First-principles data

InAlO3 in R3, no. 146 / DFT (PBE) / maximum phonon frequency at Γ (simulation cell) 671.6 1/cm / E_rel (reference: R32 ordering, 75% unlike pairs) 2.334 meV per atom
Rb5CuSe3 in P-62m / PET-MAD-S 1.6 (machine-learned potential) / E_f -1.01 eV per atom